* Ba2MoO5 in P1, triclinic: r2SCAN (remark: signs depend on the cell's orientation) piezoelectric constant d21 0.1 pC/N, piezoelectric constant d22 0.0 pC/N, piezoelectric constant d23 -0.1 pC/N, piezoelectric constant d24 0.1 pC/N, piezoelectric constant d25 2.2 pC/N, piezoelectric constant d26 -2.5 pC/N
* double half-Heusler Ti2Ni2InSb: r2SCAN (remark: signs depend on the cell's orientation) piezoelectric constant d14 11.0 pC/N, piezoelectric constant d36 10.5 pC/N
* Mg4TeSe3 in R3m: r²SCAN+rVV10 and r²SCAN (remark: signs depend on the cell's orientation) piezoelectric constant d15 -5.5 pC/N, piezoelectric constant d22 3.5 pC/N, piezoelectric constant d31 -2.5 pC/N, piezoelectric constant d33 5.4 pC/N
* Mg5Te4Se in P3m1: r²SCAN+rVV10 and r²SCAN (remark: signs depend on the cell's orientation) piezoelectric constant d15 10.1 pC/N, piezoelectric constant d22 -1.5 pC/N, piezoelectric constant d31 4.2 pC/N, piezoelectric constant d33 -8.9 pC/N
* Cu2Al2SeS3 in C2, monoclinic: r2SCAN (remark: signs depend on the cell's orientation) piezoelectric constant d14 -0.7 pC/N, piezoelectric constant d16 1.6 pC/N, piezoelectric constant d21 1.2 pC/N, piezoelectric constant d22 -0.5 pC/N, piezoelectric constant d23 -1.2 pC/N, piezoelectric constant d25 -0.7 pC/N
* chalcopyrite zinc silicon diphosphide in I-42d, tetragonal: r2SCAN (remark: signs depend on the cell's orientation) piezoelectric constant d14 -0.2 pC/N, piezoelectric constant d36 -1.3 pC/N
* Zn3CoAl8O16 in P-4m2, tetragonal: r²SCAN+U and HSE06 (remark: signs depend on the cell's orientation) piezoelectric constant d15 -0.1 pC/N, piezoelectric constant d31 0.0 pC/N
* ordered Ga0.5Al0.5Sb in I-42d, tetragonal: r²SCAN+rVV10 and r²SCAN (remark: signs depend on the cell's orientation) piezoelectric constant d14 -3.4 pC/N, piezoelectric constant d36 -3.7 pC/N
* CaIn2SnO6 in R3, rhombohedral: r2SCAN (remark: signs depend on the cell's orientation) piezoelectric constant d11 -2.2 pC/N, piezoelectric constant d14 1.2 pC/N, piezoelectric constant d15 2.1 pC/N, piezoelectric constant d22 0.4 pC/N, piezoelectric constant d31 0.1 pC/N, piezoelectric constant d33 0.0 pC/N
* cesium neodymium tetraphosphate in P2_1, monoclinic: r2SCAN (remark: signs depend on the cell's orientation) piezoelectric constant d14 1.1 pC/N, piezoelectric constant d16 2.7 pC/N, piezoelectric constant d21 0.8 pC/N, piezoelectric constant d22 0.4 pC/N, piezoelectric constant d23 -0.7 pC/N, piezoelectric constant d25 -0.5 pC/N
* Ba4BiAsO in I4mm, tetragonal: r²SCAN+rVV10 and r²SCAN (remark: signs depend on the cell's orientation) piezoelectric constant d15 4.7 pC/N, piezoelectric constant d31 -1.9 pC/N, piezoelectric constant d33 6.1 pC/N
* Ca2MnAs2 in Cmc2_1, orthorhombic: r²SCAN and PBEsol+U (remark: signs depend on the cell's orientation) piezoelectric constant d15 -1.4 pC/N, piezoelectric constant d24 -9.6 pC/N, piezoelectric constant d31 0.4 pC/N, piezoelectric constant d32 -9.2 pC/N, piezoelectric constant d33 11.8 pC/N
* BaCoO2 in P3121: r²SCAN+U and HSE06 (remark: signs depend on the cell's orientation) piezoelectric constant d11 9.8 pC/N, piezoelectric constant d14 4.0 pC/N
* arsenious oxide in P2_1, monoclinic: r²SCAN+rVV10 and r²SCAN (remark: signs depend on the cell's orientation) piezoelectric constant d34 0.5 pC/N, piezoelectric constant d36 -1.8 pC/N
* BaAgAuSnSe4 in C2, monoclinic: r²SCAN+rVV10 and r²SCAN (remark: signs depend on the cell's orientation) piezoelectric constant d34 10.8 pC/N, piezoelectric constant d36 11.3 pC/N
* lanthanum(III) phosphate in P6_222, hexagonal: r2SCAN (remark: signs depend on the cell's orientation) piezoelectric constant d14 -0.3 pC/N
* Gd3CuSiS7 in P6_3, hexagonal: r²SCAN and HSE06 (remark: signs depend on the cell's orientation) piezoelectric constant d14 -1.9 pC/N, piezoelectric constant d15 -6.5 pC/N, piezoelectric constant d31 -9.1 pC/N, piezoelectric constant d33 21.5 pC/N
* LiInMo3O8 in P3m1, trigonal: r²SCAN+U (remark: signs depend on the cell's orientation) piezoelectric constant d15 -6.7 pC/N, piezoelectric constant d22 1.0 pC/N, piezoelectric constant d31 -0.7 pC/N, piezoelectric constant d33 0.3 pC/N
* SrRuIrO6 in P312: r²SCAN and HSE06 (remark: signs depend on the cell's orientation) piezoelectric constant d14 0.4 pC/N, piezoelectric constant d22 -3.1 pC/N
* Hf2Ni2InBi in I-42d, tetragonal: r2SCAN (remark: signs depend on the cell's orientation) piezoelectric constant d14 3.1 pC/N, piezoelectric constant d36 3.1 pC/N
* lithium zinc orthogermanate in Pc, monoclinic: r2SCAN (remark: signs depend on the cell's orientation) piezoelectric constant d11 -8.6 pC/N, piezoelectric constant d12 3.3 pC/N, piezoelectric constant d13 4.8 pC/N, piezoelectric constant d15 0.8 pC/N, piezoelectric constant d24 -1.1 pC/N, piezoelectric constant d26 8.1 pC/N
* Ca4Bi6O13 in Amm2, orthorhombic: r2SCAN (remark: signs depend on the cell's orientation) piezoelectric constant d15 -0.3 pC/N, piezoelectric constant d24 -14.8 pC/N, piezoelectric constant d31 8.3 pC/N, piezoelectric constant d32 -12.4 pC/N, piezoelectric constant d33 -3.4 pC/N
* lithium strontium orthophosphate in P6_1, hexagonal: r2SCAN (remark: signs depend on the cell's orientation) piezoelectric constant d14 -1.8 pC/N, piezoelectric constant d15 -1.7 pC/N, piezoelectric constant d31 -0.3 pC/N, piezoelectric constant d33 2.1 pC/N
* half-Heusler ZrIrAs in F-43m, cubic: r2SCAN (remark: signs depend on the cell's orientation) piezoelectric constant d14 3.7 pC/N
* BaAlRuO6 in P312, trigonal: r²SCAN and HSE06 (remark: signs depend on the cell's orientation) piezoelectric constant d14 -2.0 pC/N, piezoelectric constant d22 1.9 pC/N
* InGeAsS in P3m1, trigonal: r²SCAN+rVV10 and r²SCAN (remark: signs depend on the cell's orientation) piezoelectric constant d15 -2.6 pC/N, piezoelectric constant d22 0.1 pC/N, piezoelectric constant d31 1.0 pC/N, piezoelectric constant d33 -8.3 pC/N
* CaHfV2O8 in I-4m2: r2SCAN (remark: signs depend on the cell's orientation) piezoelectric constant d15 0.3 pC/N, piezoelectric constant d31 -1.0 pC/N
* BiNiRhO6 in P4_2nm, tetragonal: r²SCAN+U and PBEsol+U (remark: signs depend on the cell's orientation) piezoelectric constant d15 -8.4 pC/N, piezoelectric constant d31 -1.7 pC/N, piezoelectric constant d33 2.5 pC/N
* K5ThF9 in Cmc2_1, orthorhombic: r2SCAN (remark: signs depend on the cell's orientation) piezoelectric constant d15 1.1 pC/N, piezoelectric constant d24 5.7 pC/N, piezoelectric constant d31 -3.2 pC/N, piezoelectric constant d32 4.5 pC/N, piezoelectric constant d33 1.9 pC/N
* HfP2S6 in R3: r²SCAN+rVV10 and r²SCAN (remark: signs depend on the cell's orientation) piezoelectric constant d11 0.0 pC/N, piezoelectric constant d14 0.3 pC/N, piezoelectric constant d15 1.9 pC/N, piezoelectric constant d22 1.1 pC/N, piezoelectric constant d31 0.0 pC/N, piezoelectric constant d33 0.0 pC/N
* Ga2Te2Se in Cc, monoclinic: r²SCAN+rVV10 and r²SCAN (remark: signs depend on the cell's orientation) piezoelectric constant d31 0.2 pC/N, piezoelectric constant d32 -3.8 pC/N, piezoelectric constant d33 3.8 pC/N, piezoelectric constant d35 -1.9 pC/N
* Cd2ZnTe3 in Cc, monoclinic: r²SCAN+rVV10 and r²SCAN (remark: signs depend on the cell's orientation) piezoelectric constant d11 -1.1 pC/N, piezoelectric constant d12 1.1 pC/N, piezoelectric constant d13 0.1 pC/N, piezoelectric constant d15 -1.1 pC/N, piezoelectric constant d24 -1.7 pC/N, piezoelectric constant d26 2.2 pC/N